Relaxed structures from a DFT study of In on Si's site at the Si core of the basal 90° Shockley partial in SiC (P63mc)

They can include metastable forms and reference structures, such as a clean host or a free molecule. Learned potentials proposed many of the starting structures, and made any amorphous part.

The defect in the dipole's cell (C448InSi447, charge +1), relaxed in r2SCAN:
896
Lattice="19.5527 -20.1928 -1.5565 17.7566 20.1928 1.5522 0 0 12.3107" pbc="T T T"
Si 8.972 -2.385 -0.185
C 8.887 -5.502 -0.063
C 26.409 -2.8 -0.108
C 17.582 -17.962 -0.016
Si 19.376 -17.341 -0.011
C 19.457 -15.449 -0.012
Si 15.951 -14.782 -0.013
Si 21.247 -14.826 -0.012
C 15.974 -12.896 -0.013
C 21.283 -12.925 -0.013
Si 14.212 -12.263 -0.013
Si 19.513 -12.289 -0.012
Si 24.853 -12.315 -0.019
C 14.204 -10.394 -0.013
C 19.517 -10.398 -0.011
C 24.862 -10.405 -0.013
Si 12.429 -9.783 -0.015
Si 17.74 -9.765 -0.011
Si 23.077 -9.768 -0.011
Si 28.431 -9.764 -0.015
C 12.408 -7.912 -0.019
C 17.714 -7.873 -0.009
C 23.061 -7.862 -0.007
C 28.439 -7.835 -0.008
Si 8.88 -7.349 -0.036
Si 14.167 -7.279 -0.012
Si 19.482 -7.246 -0.007
Si 24.842 -7.224 -0.007
Si 30.233 -7.212 -0.02
C 14.125 -5.403 -0.007
C 19.425 -5.355 -0.004
C 24.797 -5.326 -0.003
C 30.263 -5.301 -0.028
Si 10.641 -4.884 -0.019
Si 5.407 -4.811 -0.022
Si 15.868 -4.748 -0.004
Si 21.189 -4.718 -0.004
Si 26.581 -4.664 -0.006
Si 32.084 -4.687 -0.018
C 10.65 -3.054 -0.008
C 5.491 -2.926 -0.019
C 15.768 -2.857 0.005
C 21.074 -2.818 -0.004
C 32.201 -2.776 -0.041
Si 13.984 -2.253 0.006
Si 3.791 -2.239 0.01
Si 19.257 -2.206 0.001
Si 24.634 -2.191 -0.007
Si 30.416 -2.122 -0.028
C 13.784 -0.366 0.03
C 19.061 -0.317 0.005
C 24.372 -0.272 0.003
C 36.011 -0.302 -0.008
C 4.055 -0.347 0.07
Si 5.933 0.243 0.122
Si 11.99 0.23 0.072
Si 27.525 0.62 0.085
Si 9.405 0.205 1.202
C 8.071 -3.027 1.362
C 8.969 2.095 1.413
C 20.234 -17.981 1.531
C 22.121 -15.468 1.529
C 16.809 -15.428 1.525
Si 23.922 -14.854 1.522
Si 18.589 -14.807 1.526
C 13.329 -12.87 1.526
C 18.624 -12.912 1.526
C 23.953 -12.944 1.522
Si 16.86 -12.277 1.526
Si 22.178 -12.302 1.526
C 11.548 -10.404 1.524
C 16.858 -10.395 1.527
C 22.185 -10.404 1.528
C 27.538 -10.414 1.523
Si 9.772 -9.801 1.522
Si 15.084 -9.771 1.527
Si 20.404 -9.768 1.529
Si 25.759 -9.762 1.526
C 9.762 -7.94 1.51
C 15.058 -7.89 1.526
C 20.381 -7.869 1.532
C 25.756 -7.841 1.532
Si 11.526 -7.32 1.525
Si 16.819 -7.256 1.53
Si 22.156 -7.241 1.532
Si 27.544 -7.181 1.535
C 6.255 -5.456 1.515
C 11.505 -5.461 1.529
C 16.765 -5.371 1.534
C 22.101 -5.343 1.536
C 27.542 -5.249 1.545
Si 8.027 -4.875 1.457
Si 13.237 -4.784 1.531
Si 18.518 -4.73 1.536
Si 23.877 -4.708 1.538
Si 29.41 -4.65 1.53
C 2.89 -2.872 1.54
C 13.164 -2.895 1.544
C 18.404 -2.835 1.54
C 23.76 -2.801 1.543
C 29.66 -2.798 1.523
Si 6.372 -2.358 1.526
Si 11.393 -2.309 1.527
Si 16.603 -2.218 1.546
Si 21.929 -2.199 1.541
Si 33.128 -2.175 1.524
C 1.345 -0.317 1.549
C 21.706 -0.301 1.541
C 33.36 -0.275 1.499
Si 19.89 0.325 1.546
Si 35.166 0.339 1.523
Si 24.893 0.516 1.549
Si 29.936 0.476 1.514
C 19.735 2.217 1.547
C 30.1 2.344 1.546
Si 5.184 2.795 1.544
Si 10.754 2.757 1.516
Si 16.154 2.822 1.549
Si 21.472 2.869 1.549
Si 31.882 2.924 1.538
C 5.25 4.695 1.535
C 10.69 4.659 1.531
C 16.071 4.711 1.544
C 21.403 4.747 1.547
C 31.931 4.801 1.538
Si 7.058 5.305 1.508
Si 12.47 5.316 1.54
Si 17.838 5.356 1.545
Si 28.434 5.473 1.545
C 7.077 7.226 1.527
C 12.445 7.225 1.541
C 17.8 7.249 1.544
C 23.122 7.277 1.545
C 28.426 7.33 1.539
Si 10.654 7.852 1.538
Si 16.013 7.87 1.543
Si 21.342 7.887 1.544
Si 26.652 7.924 1.544
C 10.657 9.77 1.541
C 16.007 9.764 1.544
C 21.33 9.763 1.542
C 26.643 9.78 1.536
Si 14.228 10.402 1.543
Si 19.558 10.396 1.543
Si 24.866 10.387 1.539
C 14.251 12.309 1.546
C 19.572 12.286 1.544
C 24.864 12.252 1.534
Si 16.039 12.93 1.545
Si 21.346 12.899 1.541
C 16.096 14.825 1.547
C 21.389 14.78 1.542
Si 17.892 15.449 1.548
Si 16.262 17.994 1.548
In 27.596 -2.124 1.583
C 11.155 -0.42 1.594
C 16.393 -0.332 1.562
Si 3.154 0.302 1.567
Si 14.569 0.285 1.585
C 3.355 2.193 1.55
C 14.385 2.178 1.552
C 24.961 2.326 1.559
Si 26.709 2.98 1.603
C 26.673 4.831 1.559
Si 23.15 5.402 1.551
C 18.009 17.346 1.553
C 28.05 0.005 1.669
C 6.745 -0.523 1.758
C 8.277 -0.527 2.471
Si 8.806 -2.356 2.905
Si 8.88 -7.336 3.044
C 8.876 -5.478 3.019
Si 10.614 -4.828 3.049
C 30.782 -0.235 2.996
Si 32.555 0.371 3.04
Si 7.943 2.718 2.972
C 7.956 4.64 3.026
C 17.577 -17.962 3.062
Si 19.371 -17.341 3.067
C 19.454 -15.449 3.066
Si 15.956 -14.776 3.065
Si 21.244 -14.825 3.066
C 15.978 -12.893 3.066
C 21.281 -12.924 3.065
Si 14.212 -12.268 3.067
Si 19.512 -12.29 3.066
Si 24.855 -12.317 3.058
C 14.206 -10.399 3.066
C 19.516 -10.399 3.068
C 24.863 -10.406 3.065
Si 12.432 -9.788 3.063
Si 17.739 -9.767 3.068
Si 23.078 -9.768 3.067
Si 28.431 -9.763 3.063
C 12.415 -7.922 3.059
C 17.712 -7.875 3.069
C 23.062 -7.862 3.071
C 28.438 -7.833 3.073
Si 14.169 -7.28 3.063
Si 19.481 -7.247 3.071
Si 24.843 -7.222 3.071
Si 30.233 -7.211 3.076
C 14.128 -5.404 3.066
C 19.423 -5.357 3.075
C 24.799 -5.324 3.078
C 30.264 -5.3 3.088
Si 5.408 -4.817 3.064
Si 15.868 -4.746 3.073
Si 21.186 -4.72 3.077
Si 26.58 -4.651 3.106
Si 32.089 -4.693 3.076
C 5.496 -2.941 3.072
C 10.573 -2.935 3.057
C 15.765 -2.852 3.082
C 21.066 -2.822 3.08
C 32.215 -2.793 3.093
Si 3.786 -2.248 3.08
Si 13.975 -2.247 3.088
Si 19.252 -2.206 3.081
Si 24.628 -2.192 3.101
Si 30.444 -2.128 3.06
C 3.973 -0.351 3.109
C 13.699 -0.365 3.142
C 19.048 -0.317 3.079
C 24.371 -0.28 3.074
C 36.002 -0.301 3.073
Si 5.766 0.24 3.146
Si 0.507 0.321 3.092
Si 17.244 0.311 3.09
Si 22.501 0.356 3.087
C 6.07 2.13 3.067
C 11.664 2.12 3.087
C 17.074 2.203 3.085
C 22.365 2.242 3.089
C 32.712 2.265 3.07
Si 2.491 2.829 3.092
Si 13.454 2.783 3.091
Si 18.825 2.843 3.084
Si 24.084 2.924 3.127
Si 34.493 2.876 3.073
Si 29.297 3.032 3.098
C 13.379 4.681 3.081
C 18.745 4.728 3.083
C 24.042 4.787 3.094
C 29.308 4.873 3.08
Si 9.76 5.278 3.065
Si 15.158 5.335 3.084
Si 20.501 5.375 3.085
Si 25.791 5.446 3.101
Si 31.081 5.454 3.079
C 9.759 7.206 3.075
C 15.124 7.238 3.082
C 20.465 7.26 3.082
C 25.773 7.308 3.084
Si 7.978 7.859 3.069
Si 13.333 7.86 3.082
Si 18.683 7.879 3.082
Si 23.996 7.905 3.083
Si 29.313 7.929 3.08
C 13.332 9.766 3.082
C 18.673 9.764 3.082
C 23.984 9.768 3.078
Si 11.553 10.417 3.081
Si 16.898 10.399 3.082
Si 22.211 10.391 3.08
C 11.568 12.341 3.084
C 16.918 12.297 3.083
C 22.216 12.269 3.079
Si 18.699 12.918 3.083
Si 23.988 12.87 3.073
Si 13.364 12.952 3.083
C 18.754 14.807 3.085
C 13.41 14.856 3.083
Si 20.539 15.427 3.083
Si 15.223 15.468 3.085
C 15.337 17.368 3.086
Si 18.914 17.979 3.093
Si 11.819 0.221 3.189
C 27.542 2.424 3.166
C 26.401 -2.784 3.257
Si 27.868 0.623 3.456
Si 8.339 0.214 4.293
C 8.057 -3.006 4.496
Si 29.968 0.546 4.473
C 8.798 2.081 4.503
C 20.232 -17.979 4.605
C 22.12 -15.467 4.603
C 16.807 -15.432 4.604
Si 23.921 -14.853 4.596
Si 18.588 -14.809 4.606
C 13.324 -12.883 4.604
C 18.623 -12.914 4.606
C 23.953 -12.942 4.597
Si 16.859 -12.278 4.606
Si 22.178 -12.3 4.603
C 11.549 -10.404 4.601
C 16.857 -10.396 4.607
C 22.186 -10.401 4.607
C 27.538 -10.414 4.599
Si 9.772 -9.802 4.596
Si 15.084 -9.77 4.604
Si 20.405 -9.767 4.607
Si 25.758 -9.762 4.604
C 9.763 -7.942 4.582
C 15.057 -7.888 4.605
C 20.383 -7.867 4.61
C 25.755 -7.84 4.61
Si 11.525 -7.318 4.588
Si 16.818 -7.256 4.608
Si 22.159 -7.236 4.61
Si 27.542 -7.192 4.616
C 6.256 -5.462 4.596
C 11.504 -5.455 4.582
C 16.764 -5.371 4.612
C 22.105 -5.338 4.617
C 27.53 -5.266 4.633
Si 8.018 -4.866 4.556
Si 13.243 -4.795 4.605
Si 18.516 -4.73 4.615
Si 23.879 -4.69 4.619
Si 29.332 -4.616 4.603
C 2.892 -2.866 4.62
C 13.179 -2.916 4.615
C 18.403 -2.835 4.62
C 23.743 -2.785 4.639
C 29.327 -2.637 4.592
Si 11.412 -2.362 4.627
Si 6.376 -2.298 4.608
Si 16.604 -2.218 4.622
Si 21.916 -2.192 4.628
Si 33.142 -2.176 4.612
C 1.36 -0.318 4.64
C 16.406 -0.331 4.629
C 21.674 -0.303 4.609
C 33.351 -0.277 4.596
Si 14.594 0.288 4.643
Si 19.875 0.326 4.617
Si 35.159 0.34 4.611
Si 25.111 0.385 4.645
C 3.369 2.187 4.634
C 14.4 2.18 4.625
C 19.723 2.218 4.622
C 24.967 2.283 4.645
C 30.149 2.397 4.617
Si 10.684 2.684 4.599
Si 5.204 2.78 4.627
Si 16.162 2.825 4.624
Si 21.461 2.867 4.628
Si 31.901 2.945 4.615
C 10.657 4.618 4.611
C 5.257 4.684 4.615
C 16.075 4.713 4.621
C 21.398 4.748 4.622
C 26.663 4.849 4.65
C 31.944 4.815 4.615
Si 7.065 5.292 4.588
Si 12.453 5.295 4.617
Si 17.841 5.357 4.622
Si 23.143 5.414 4.627
Si 28.43 5.463 4.63
C 7.08 7.218 4.604
C 12.437 7.215 4.618
C 17.802 7.25 4.621
C 23.119 7.286 4.62
C 28.427 7.325 4.621
Si 10.652 7.853 4.614
Si 16.014 7.871 4.62
Si 21.34 7.89 4.621
Si 26.652 7.921 4.623
C 10.657 9.771 4.618
C 16.008 9.765 4.62
C 21.328 9.765 4.619
C 26.642 9.777 4.613
Si 14.229 10.404 4.62
Si 19.556 10.396 4.621
Si 24.867 10.388 4.616
C 14.25 12.312 4.621
C 19.571 12.285 4.621
C 24.865 12.256 4.611
Si 16.039 12.931 4.622
Si 21.345 12.898 4.619
C 16.095 14.826 4.624
C 21.388 14.778 4.62
Si 17.892 15.451 4.625
C 18.007 17.349 4.631
Si 16.258 17.994 4.629
Si 27.34 -2.088 4.686
C 6.594 -0.403 4.687
Si 3.181 0.297 4.666
Si 26.672 2.999 4.684
C 11.025 -0.533 4.837
C 26.886 -0.227 4.78
C 9.482 -0.554 5.513
Si 8.972 -2.385 5.971
C 17.582 -17.964 6.138
Si 19.375 -17.342 6.144
C 19.457 -15.45 6.144
Si 15.945 -14.79 6.141
Si 21.246 -14.826 6.144
C 15.971 -12.902 6.143
C 21.283 -12.925 6.143
Si 14.209 -12.267 6.141
Si 19.513 -12.29 6.144
Si 24.853 -12.315 6.136
C 14.203 -10.397 6.141
C 19.517 -10.398 6.145
C 24.863 -10.404 6.142
Si 12.429 -9.783 6.139
Si 17.74 -9.765 6.145
Si 23.081 -9.762 6.145
Si 28.433 -9.768 6.14
C 12.408 -7.912 6.136
C 17.714 -7.874 6.147
C 23.07 -7.85 6.149
C 28.442 -7.842 6.148
Si 8.88 -7.349 6.119
Si 14.167 -7.279 6.143
Si 19.482 -7.246 6.149
Si 24.854 -7.207 6.149
Si 30.233 -7.211 6.137
C 8.887 -5.502 6.092
C 14.124 -5.403 6.148
C 30.258 -5.292 6.133
Si 10.641 -4.884 6.136
Si 5.408 -4.812 6.133
Si 32.08 -4.692 6.141
C 10.651 -3.054 6.147
C 5.491 -2.926 6.136
C 32.162 -2.783 6.135
Si 30.369 -2.117 6.115
C 24.225 -0.268 6.13
C 36.007 -0.302 6.146
C 30.642 -0.217 6.069
Si 32.5 0.374 6.118
C 11.691 2.121 6.143
Si 7.954 2.722 6.09
C 7.96 4.643 6.125
Si 9.76 5.281 6.145
Si 7.978 7.859 6.146
C 19.423 -5.355 6.153
C 24.821 -5.291 6.158
Si 15.867 -4.747 6.152
Si 21.185 -4.716 6.155
Si 26.614 -4.626 6.186
C 15.768 -2.856 6.161
C 21.059 -2.818 6.164
Si 13.984 -2.253 6.161
Si 3.792 -2.239 6.165
Si 19.248 -2.203 6.163
Si 24.625 -2.133 6.182
C 13.786 -0.365 6.186
C 4.056 -0.347 6.225
C 19.05 -0.315 6.167
Si 11.991 0.23 6.228
Si 0.5 0.322 6.165
Si 17.236 0.311 6.174
Si 22.482 0.347 6.151
C 6.101 2.139 6.183
C 17.07 2.203 6.167
C 22.349 2.243 6.159
C 32.703 2.26 6.15
C 27.522 2.36 6.22
Si 2.488 2.832 6.166
Si 13.466 2.795 6.155
Si 18.824 2.841 6.165
Si 24.064 2.937 6.164
Si 34.488 2.871 6.155
Si 29.277 2.958 6.17
C 13.385 4.687 6.157
C 18.744 4.727 6.162
C 24.031 4.803 6.16
C 29.297 4.827 6.164
Si 15.161 5.338 6.158
Si 20.501 5.374 6.163
Si 31.069 5.434 6.156
Si 25.782 5.457 6.178
C 9.76 7.208 6.152
C 15.126 7.239 6.159
C 20.466 7.26 6.161
C 25.769 7.318 6.165
Si 13.335 7.858 6.156
Si 18.683 7.878 6.16
Si 23.993 7.908 6.161
Si 29.313 7.93 6.157
C 13.335 9.763 6.158
C 18.673 9.764 6.16
C 23.982 9.771 6.155
Si 11.555 10.411 6.159
Si 16.898 10.399 6.16
Si 22.209 10.392 6.158
C 11.574 12.327 6.163
C 16.918 12.297 6.161
C 22.216 12.269 6.157
Si 13.368 12.947 6.163
Si 18.699 12.919 6.161
Si 23.989 12.868 6.152
C 13.419 14.847 6.167
C 18.753 14.809 6.163
Si 20.539 15.43 6.162
Si 15.226 15.466 6.166
C 15.345 17.366 6.173
Si 18.915 17.979 6.174
C 26.556 -2.68 6.269
Si 5.933 0.243 6.277
Si 27.174 0.543 6.513
Si 9.405 0.205 7.357
C 8.071 -3.027 7.518
Si 8.027 -4.875 7.612
Si 25.084 0.532 7.569
C 8.97 2.095 7.568
C 20.234 -17.981 7.686
C 22.121 -15.468 7.684
C 16.81 -15.43 7.679
Si 23.922 -14.854 7.677
Si 18.589 -14.807 7.681
C 13.327 -12.874 7.68
C 18.623 -12.912 7.681
C 23.953 -12.943 7.677
Si 16.859 -12.278 7.68
Si 22.179 -12.299 7.681
C 11.549 -10.403 7.679
C 16.858 -10.396 7.681
C 22.188 -10.399 7.683
C 27.538 -10.415 7.677
Si 9.772 -9.8 7.677
Si 15.084 -9.771 7.681
Si 20.406 -9.765 7.684
Si 25.759 -9.762 7.681
C 9.762 -7.939 7.665
C 15.058 -7.89 7.681
C 20.385 -7.865 7.687
C 25.758 -7.838 7.687
Si 11.526 -7.32 7.68
Si 16.818 -7.256 7.685
Si 22.161 -7.233 7.688
Si 27.548 -7.198 7.688
C 6.255 -5.455 7.67
C 11.505 -5.461 7.685
C 16.764 -5.371 7.69
C 22.108 -5.335 7.692
C 27.553 -5.276 7.698
Si 13.237 -4.784 7.686
Si 18.515 -4.729 7.692
Si 23.882 -4.685 7.695
Si 29.382 -4.663 7.685
C 2.892 -2.872 7.695
C 13.164 -2.894 7.699
C 18.398 -2.834 7.7
C 23.759 -2.787 7.704
C 29.451 -2.761 7.684
Si 6.372 -2.358 7.681
Si 11.393 -2.309 7.683
Si 16.6 -2.218 7.703
Si 21.923 -2.185 7.7
Si 33.115 -2.176 7.678
C 11.155 -0.42 7.749
C 1.345 -0.317 7.704
C 16.394 -0.331 7.723
C 21.691 -0.297 7.705
C 33.353 -0.279 7.653
Si 3.153 0.302 7.721
Si 14.569 0.286 7.743
Si 19.891 0.327 7.707
Si 35.162 0.337 7.677
Si 29.938 0.398 7.666
C 3.355 2.192 7.705
C 14.385 2.178 7.708
C 19.728 2.219 7.704
C 30.092 2.293 7.704
C 24.919 2.385 7.709
Si 5.184 2.795 7.699
Si 10.754 2.757 7.671
Si 16.155 2.822 7.705
Si 21.468 2.866 7.701
Si 31.869 2.901 7.692
Si 26.667 3.003 7.741
C 5.25 4.695 7.69
C 10.69 4.659 7.686
C 16.071 4.711 7.7
C 21.399 4.748 7.703
C 31.925 4.785 7.694
C 26.668 4.855 7.721
Si 7.058 5.305 7.663
Si 12.471 5.315 7.696
Si 17.839 5.355 7.701
Si 23.145 5.409 7.706
Si 28.43 5.471 7.696
C 7.077 7.226 7.682
C 12.445 7.225 7.696
C 17.801 7.249 7.699
C 23.119 7.284 7.701
C 28.427 7.331 7.694
Si 10.655 7.851 7.693
Si 16.013 7.87 7.699
Si 21.341 7.889 7.7
Si 26.652 7.928 7.699
C 10.658 9.768 7.697
C 16.008 9.764 7.699
C 21.328 9.765 7.697
C 26.643 9.783 7.691
Si 14.229 10.401 7.698
Si 19.557 10.397 7.698
Si 24.865 10.387 7.694
C 14.252 12.308 7.701
C 19.571 12.286 7.699
C 24.864 12.252 7.689
Si 16.04 12.929 7.701
Si 21.346 12.9 7.696
C 16.097 14.823 7.704
C 21.389 14.78 7.697
Si 17.893 15.449 7.704
C 18.009 17.346 7.711
Si 16.262 17.993 7.708
Si 27.655 -2.105 7.75
C 6.745 -0.523 7.913
C 28.169 -0.239 7.871
C 8.277 -0.527 8.626
Si 8.806 -2.356 9.061
Si 7.943 2.718 9.127
C 17.579 -17.961 9.218
Si 19.373 -17.34 9.222
C 19.455 -15.448 9.22
Si 15.959 -14.773 9.219
Si 21.244 -14.825 9.22
C 15.979 -12.891 9.221
C 21.282 -12.924 9.219
Si 14.213 -12.266 9.219
Si 19.512 -12.289 9.221
Si 24.855 -12.317 9.213
C 14.206 -10.397 9.22
C 19.517 -10.398 9.222
C 24.864 -10.406 9.219
Si 12.432 -9.787 9.218
Si 17.74 -9.766 9.222
Si 23.082 -9.763 9.222
Si 28.433 -9.769 9.218
C 12.414 -7.922 9.214
C 17.713 -7.874 9.223
C 23.07 -7.851 9.226
C 28.442 -7.843 9.225
Si 8.88 -7.336 9.2
Si 14.169 -7.28 9.218
Si 19.482 -7.246 9.226
Si 24.854 -7.21 9.226
Si 30.234 -7.213 9.229
C 8.876 -5.478 9.175
C 14.127 -5.404 9.221
C 19.424 -5.355 9.23
C 24.823 -5.294 9.228
C 30.261 -5.293 9.236
Si 5.408 -4.817 9.219
Si 10.614 -4.828 9.205
Si 15.867 -4.746 9.229
Si 21.186 -4.716 9.231
Si 32.087 -4.699 9.227
Si 26.618 -4.636 9.223
C 5.497 -2.94 9.228
C 10.573 -2.935 9.212
C 15.763 -2.853 9.239
C 21.061 -2.819 9.234
C 32.181 -2.799 9.231
C 26.566 -2.694 9.197
Si 3.787 -2.248 9.235
Si 13.974 -2.247 9.244
Si 19.251 -2.205 9.237
Si 24.672 -2.136 9.205
Si 30.405 -2.122 9.227
C 19.059 -0.317 9.245
C 36.001 -0.301 9.227
C 24.418 -0.241 9.174
C 30.809 -0.245 9.171
Si 0.507 0.321 9.246
Si 22.564 0.358 9.213
Si 32.567 0.366 9.206
C 6.07 2.13 9.222
C 11.664 2.12 9.243
C 17.076 2.204 9.243
C 22.362 2.244 9.243
C 32.716 2.26 9.225
Si 2.491 2.829 9.247
Si 13.454 2.783 9.247
Si 18.828 2.843 9.24
Si 24.072 2.937 9.25
Si 34.494 2.874 9.228
Si 29.293 3.015 9.232
C 7.956 4.64 9.181
C 13.38 4.68 9.237
C 18.746 4.728 9.24
C 29.305 4.862 9.23
Si 9.76 5.277 9.22
Si 15.158 5.335 9.239
Si 20.502 5.374 9.241
Si 31.079 5.448 9.231
Si 25.782 5.463 9.249
C 9.759 7.205 9.23
C 15.124 7.238 9.238
C 20.466 7.26 9.239
C 25.77 7.322 9.24
Si 7.978 7.858 9.225
Si 13.334 7.859 9.237
Si 18.684 7.878 9.238
Si 23.993 7.909 9.239
Si 29.314 7.931 9.232
C 13.333 9.765 9.238
C 18.673 9.764 9.237
C 23.982 9.772 9.234
Si 11.553 10.415 9.236
Si 16.898 10.399 9.238
Si 22.209 10.393 9.236
C 11.569 12.34 9.239
C 16.919 12.296 9.239
C 22.215 12.27 9.235
Si 13.366 12.949 9.238
Si 18.699 12.918 9.238
Si 23.988 12.871 9.228
C 18.755 14.807 9.241
C 13.411 14.851 9.239
Si 20.539 15.427 9.239
Si 15.222 15.466 9.241
C 15.328 17.367 9.242
Si 18.916 17.978 9.248
C 3.973 -0.351 9.264
C 13.699 -0.365 9.299
Si 5.766 0.24 9.301
Si 11.819 0.221 9.344
Si 17.249 0.311 9.251
C 27.539 2.385 9.281
C 24.035 4.803 9.254
Si 27.881 0.575 9.543
Si 8.339 0.214 10.448
Si 29.996 0.563 10.637
C 9.763 -7.941 10.738
Si 11.525 -7.318 10.744
C 11.503 -5.455 10.738
Si 8.018 -4.866 10.711
C 8.057 -3.006 10.651
C 23.764 -2.773 10.748
Si 25.145 0.404 10.749
C 8.797 2.081 10.658
Si 7.065 5.292 10.743
C 20.233 -17.979 10.761
C 22.121 -15.466 10.758
C 16.809 -15.429 10.759
Si 23.921 -14.852 10.752
Si 18.59 -14.807 10.76
C 13.327 -12.873 10.759
C 18.624 -12.912 10.76
C 23.953 -12.942 10.752
Si 16.861 -12.275 10.76
Si 22.178 -12.3 10.757
C 11.549 -10.403 10.757
C 16.858 -10.394 10.761
C 22.186 -10.401 10.759
C 27.538 -10.415 10.755
Si 9.772 -9.802 10.752
Si 15.084 -9.769 10.759
Si 20.406 -9.766 10.761
Si 25.758 -9.763 10.758
C 15.057 -7.887 10.759
C 20.384 -7.865 10.764
C 25.755 -7.842 10.764
Si 16.818 -7.256 10.763
Si 22.161 -7.235 10.765
Si 27.543 -7.197 10.762
C 6.256 -5.462 10.752
C 16.764 -5.371 10.767
C 22.11 -5.335 10.767
C 27.532 -5.273 10.766
Si 13.243 -4.796 10.76
Si 18.517 -4.73 10.769
Si 23.885 -4.687 10.765
Si 29.335 -4.622 10.766
C 2.893 -2.866 10.775
C 13.178 -2.916 10.771
C 18.403 -2.836 10.776
C 29.331 -2.638 10.766
Si 11.411 -2.363 10.783
Si 6.376 -2.298 10.764
Si 16.604 -2.219 10.777
Si 21.935 -2.193 10.761
Si 33.146 -2.175 10.753
Si 27.356 -2.122 10.789
C 6.594 -0.403 10.843
C 1.36 -0.318 10.794
C 16.406 -0.332 10.785
C 21.739 -0.299 10.763
C 33.362 -0.276 10.758
Si 3.181 0.297 10.821
Si 14.594 0.287 10.799
Si 19.904 0.328 10.776
Si 35.165 0.34 10.769
C 3.369 2.187 10.789
C 14.401 2.18 10.781
C 19.732 2.218 10.781
C 24.977 2.292 10.781
C 30.156 2.412 10.763
Si 10.684 2.684 10.755
Si 5.204 2.78 10.782
Si 16.163 2.825 10.78
Si 21.469 2.866 10.777
Si 26.675 3.017 10.781
Si 31.912 2.952 10.763
C 10.657 4.618 10.766
C 5.257 4.685 10.77
C 16.075 4.713 10.777
C 21.401 4.747 10.781
C 31.948 4.821 10.769
C 26.667 4.858 10.786
Si 12.453 5.295 10.772
Si 17.841 5.357 10.778
Si 23.145 5.414 10.783
Si 28.434 5.472 10.772
C 7.08 7.218 10.76
C 12.437 7.214 10.773
C 17.802 7.25 10.777
C 23.119 7.286 10.781
C 28.428 7.33 10.773
Si 10.653 7.851 10.77
Si 16.014 7.87 10.776
Si 21.341 7.89 10.778
Si 26.652 7.925 10.777
C 10.658 9.768 10.773
C 16.008 9.764 10.776
C 21.328 9.765 10.775
C 26.642 9.78 10.769
Si 14.23 10.403 10.775
Si 19.556 10.396 10.776
Si 24.867 10.389 10.771
C 14.252 12.31 10.777
C 19.571 12.285 10.777
C 24.865 12.257 10.766
Si 16.04 12.93 10.777
Si 21.345 12.898 10.775
C 16.097 14.824 10.778
C 21.388 14.778 10.776
Si 17.893 15.45 10.779
C 18.009 17.349 10.784
Si 16.26 17.994 10.78
C 26.9 -0.245 10.889
C 11.024 -0.533 10.993
C 9.482 -0.554 11.669
C 30.641 -0.201 12.245
Si 7.954 2.722 12.246
Si 0.502 0.323 12.321
Si 17.24 0.31 12.326
Si 22.511 0.362 12.315
Si 32.512 0.383 12.279
C 6.101 2.139 12.338
C 11.691 2.121 12.298
C 17.074 2.203 12.322
C 22.37 2.245 12.32
C 32.706 2.269 12.305
C 27.54 2.413 12.317
Si 2.488 2.832 12.321
Si 13.466 2.795 12.31
Si 18.827 2.841 12.32
Si 24.089 2.928 12.299
Si 34.493 2.875 12.31
Si 29.316 3.009 12.309
C 7.959 4.643 12.281
C 13.384 4.687 12.312
C 18.745 4.727 12.318
C 24.043 4.789 12.321
C 29.304 4.857 12.313
Si 9.76 5.281 12.3
Si 15.161 5.338 12.314
Si 20.502 5.373 12.318
Si 31.081 5.45 12.309
Si 25.791 5.45 12.328
C 9.76 7.208 12.307
C 15.126 7.239 12.314
C 20.466 7.259 12.317
C 25.773 7.311 12.319
Si 7.978 7.859 12.302
Si 13.334 7.858 12.311
Si 18.683 7.878 12.316
Si 23.996 7.906 12.317
Si 29.314 7.932 12.311
C 13.335 9.763 12.313
C 18.673 9.764 12.315
C 23.984 9.769 12.312
Si 11.555 10.41 12.313
Si 16.898 10.399 12.315
Si 22.21 10.391 12.313
C 11.575 12.327 12.315
C 16.918 12.297 12.316
C 22.216 12.269 12.312
Si 13.368 12.947 12.317
Si 18.699 12.918 12.316
Si 23.989 12.868 12.307
C 13.419 14.847 12.318
C 18.754 14.808 12.318
Si 20.539 15.43 12.317
Si 15.227 15.466 12.317
C 15.348 17.365 12.315
Si 18.916 17.979 12.328
